First-principles data

When a Ga dangling bond back-bonded to three As atoms near the Al₂O₃/In₀.₅Ga₀.₅As(110) interface (1.2 Å into the In0.5Ga0.5As from interface 1, the upper (110) face of In0.5Ga0.5As against Al2O3, total charge 0, reaction: Ga• + NH3 → Ga-NH2 + H) is calculated with r²SCAN (remark: one path at one site in one model; the released atom ends up bonded, not free; not checked against measurements), the energy of the initial state with respect to the neutral dangling bond plus free NH₃ is -0.05 eV and the transition-state energy, ETS, with the bare neutral dangling bond and NH₃ in the gas phase as the energy zero is 0.99 eV.
When an As dangling bond (back-bonded to two Ga) near the Al₂O₃/As-terminated GaAs(001) interface (0.7 Å into the GaAs from interface 1, the upper As-terminated (001) face of GaAs against Al2O3, total charge 0, reaction: among the atoms of As• + NH3, a step that breaks As-As, Al-N and N-H and forms As-N, As-H and Al-N) is calculated with HISS (remark: one path at one site in one model; the dangling bond's spin starts on another atom; not checked against measurements), the energy of the initial state with respect to the neutral dangling bond plus free NH₃ is -0.48 eV and the final-state energy relative to the isolated neutral dangling bond and gas-phase NH₃ is 0.36 eV.